LAK on r2SCAN geometries predicts that an O atom (bonded to 1 In, 2 Ga and 1 Zn; 3.18 Å from the defect) at interstitial H (charge +1; as a hydroxyl; nearest metals In at 2.3 Å, Ga at 2.4 Å, In at 2.5 Å, Ga at 2.6 Å and Ga at 2.9 Å) in InGaZnO₄ in the amorphous phase (remark: such values missed their lab check; a learned potential made the glass) has a quadrupole coupling C_Q of ¹⁷O of 3.52 MHz.